Calculated properties

HSE06 gives A15 V3Ge [Pm-3n] (+1.5% uniaxial strain along [110], other dimensions held) a calculated E_gap of 0.00 eV. Experimentally, unstrained V3Ge (A15, Pm-3n) has a band gap of 0 eV (a metal, no gap). HISS predicts that Mo2C [Pbcn] (+1% biaxial strain in the (100) plane) has a calculated E_gap of 0.00 eV. Measurements on unstrained Mo2C (alpha-Mo2C, orthorhombic, Pbcn) find a band gap of 0 eV (a metal, no gap). LDA gives Rb₄ZrTiBi₄ intermetallic [#23] (remark: doubtful: the gap is so narrow that the bands may be crossed or inverted) a calculated E_gap of 0.12 eV. HSE06 predicts that Cd₆Pb₂SSe₄Te₃ [#42] has a calculated E_gap of 1.56 eV. WC gives mercury bismuth iodide (Hg₃BiI₃) [#6] (-4.5% [010] uniaxial strain, lateral dimensions fixed) a calculated E_gap of 0.00 eV. HSE06 predicts that CuGeP₃Si [#9] has a calculated E_gap of 0.92 eV. B1WC gives PbTi3O7 [P21/m] a calculated E_gap of 3.23 eV. PBEsol gives potassium barium iridium oxide (K₂BaIrO₄) [#119] a calculated E_gap of 0.38 eV.